First-principles data

HSE06 on r2SCAN geometries run on an extra K atom in amorphous TeO2, charge +1, mean over cells (remark: not checked against measurements; a learned potential made the glass; a lower path may be missing) finished: barrier to migrate 10 Å from its lowest site = 1.68 eV
r2SCAN on r2SCAN+rVV10 geometries run on bare Ta(110) slab, surface Ta atom (bonded to 10 Ta, and to Cl of the adsorbate; 0.1 Å above the adsorbate-free surface's top heavy atom; one of 4 alike) beside reacted BCl3 (split into BCl (on Ta) and 2 × Cl (on Ta)), θ = 0.81 nm⁻² (remark: other products may be lower) finished: Bader charge of Ta (ground state) = 0.08 e, Bader charge of Ta (with the core hole, counting its charge) = -0.59 e, range of the initial-state Ta 4f7/2 shifts over the like atoms (highest less lowest) = 0.10 eV
HSE06//r2SCAN+rVV10 run on HBr/GaN(10-10) (6.1 molecules nm⁻² adsorbed on the clean surface), reaction HBr(g) → HBr(surface, split or whole), surface area of 0.99 nm² per cell (remark: not checked against measurements) finished: mean reaction energy (from zero up to this coverage) = -2.72 eV, mean reaction energy (from 4.1 per nm² up to this coverage) = -1.93 eV
PW6B95-D3(BJ)//ωB97X-D3(BJ) run on IrCl3 + Al(C2H5)3 → Ir(C2H5)Cl2 + Al(C2H5)2Cl (gas-phase ligand exchange) (remark: not checked against measurements; a species has a lower, rearranged form; strong spin-orbit coupling is left out) finished: reaction enthalpy at 298 K = -186.5 kJ/mol
rev-vdW-DF2//r2SCAN+rVV10 run on ZnF2 surface with (110) orientation, ligand transfer F* + HCOOH → HCOO* + HF, which hands HCOO to a top Zn atom (originally bonded to 5 F), surface area of 1.65 nm² per cell (remark: r2SCAN+rVV10 missed its lab check on barriers; the product has a lower form) finished: overall barrier (largest rise from any state to a later one, desorption included) = 1.10 eV
HSE06 run on rutile titania, vacancy on the O sublattice, total magnetic moment 1 μB for q = +1 and 2 μB for q = 0 (remark: depends on the cell's size; the host also self-traps holes; such values missed their lab check) finished: emission width at 0 K (hole capture at charge 0) = 0.51 eV
rev-vdW-DF2 run on reaction Mo((CH3)3CN)2(N(CH3)2)2(g) + 2 AlH3(N(CH3)3)(g) → Mo(s) + 2 AlH3(g) + 6 CH3NCH2(g) + 3 C2H6(g) (remark: this method missed its lab check, putting depositions too far uphill) finished: electronic reaction energy = 7.82 eV, reaction free energy with each gas at 1 bar (200 °C) = 0.89 eV, reaction free energy with each gas at 1 bar (300 °C) = -0.38 eV, reaction free energy with each gas at 1 bar (400 °C) = -1.65 eV
r2SCAN+rVV10//rev-vdW-DF2 run on H-H bond scission in adsorbed H2 to give 2 H* on Rh(100) (remark: not checked against measurements) finished: reaction energy (each species adsorbed separately) = -1.20 eV
HSE06 run on HfSiO4 (space group I41/amd), Ti on Hf's site, net spin 1 μB at charge +1 and 0 μB at charge 0 finished: transition level above valence band (+1/0) = 0.12 eV, transition level below conduction band (+1/0) = 7.12 eV
r2SCAN run on polar orthorhombic HfO2 (space group 29) with cation-site Mg at 3.12% and compensating O vacancies on 1.56% of the O sublattice, (001) film, +2% biaxial strain, Hf31MgO63 SQS cell, homogeneous polarization switching with polar and spacer layers interchanged (remark: the same calculation in r2SCAN+rVV10 missed its lab check; real films switch at far lower fields) finished: intrinsic coercive field from the path's steepest slope (forward) = 34.7 MV/cm, intrinsic coercive field from the path's steepest slope (backward) = 26.6 MV/cm
RPBE//rev-vdW-DF2 run on reaction Ru(dmbd)(CO)3* + O* → Ru(CH3C(CH)C(CH2)CH3)(CO)3* + OH* on Ru(10-15), dmbd: 2,3-dimethylbutadiene (remark: the barrier may be far too high, as the path may not begin at the reactant's lowest pose) finished: activation barrier from the separately adsorbed reactants = 1.68 eV
HSE06 on r2SCAN geometries run on amorphous In-Zn oxide (In:Zn = 1:3), O atom (bonded to 2 In and 2 Zn; 3.88 Å from the defect) at an O vacancy holding one H (charge -1; as H on metal; the missing O was bonded to 1 In and 3 Zn; nearest metals In at 1.7 Å, Zn at 1.9 Å, Zn at 2.0 Å, Zn at 2.2 Å and Zn at 3.1 Å) (remark: such values missed their lab check; a learned potential made the glass; it may ionize in a larger cell; metals trap two of the electrons, and in HSE06 such forms are almost never as stable as charge +1) finished: quadrupole coupling C_Q of ¹⁷O = -2.24 MHz
r2SCAN+rVV10 run on (100) crystal plane of beta-phase ZrF4, as a surface, ligand transfer F* + CH3COOH → CH3COO* + HF, which hands CH3COO to a top Zr atom (originally bonded to 6 F), surface area of 1.54 nm² per cell (remark: this method missed its lab check on barriers; a lower path may exist; the product has a lower form) finished: overall barrier (largest rise from any state to a later one, desorption included) = 1.94 eV
r2SCAN+rVV10 run on wurtzite ZnO with indium substituted on 12.5% of cation sites and a compensating cation-vacancy concentration of 6.25% of cation sites, zero stress, one Zn39In6O48 SQS supercell, coherent switching path through the planar layered-hexagonal structure finished: volume per cation site (at the transition state) = 23.16 Å³, c/a ratio (at the transition state) = 1.315, theoretical band gap (at the transition state) = 1.27 eV
RPBE//rev-vdW-DF2 run on surface step TiCl4* + H* → TiCl3* + HCl* on the Si-terminated (111) surface of C54 TiSi2 with 17.6 pre-adsorbed H per nm², in-plane cell area 1.36 nm² (remark: the surface itself rearranges; the layer has a lower arrangement that the search missed; the barrier may be too high, as the path starts above the reactants' lowest state; the layer rearranges into a higher form than its reference, and a lower one may exist; the search may have missed a lower arrangement of the layer; may include a further rebuilding of the surface) finished: activation barrier from the separately adsorbed reactants = 2.09 eV
r2SCAN run on amorphous In2O3, In atom (bonded to 5 O; 2.98 Å from the defect) at interstitial H (charge -1; as a hydroxyl; nearest metals In at 2.6 Å, In at 2.7 Å, In at 2.8 Å, In at 2.8 Å and In at 2.9 Å) (remark: such values missed their lab check, which had only other elements; a learned potential made the glass; metals trap two of the electrons, and in HSE06 such forms are almost never as stable as charge +1; includes a lasting rearrangement of the glass) finished: quadrupole coupling C_Q of ¹¹⁵In = -145 MHz, field-gradient asymmetry η = 0.25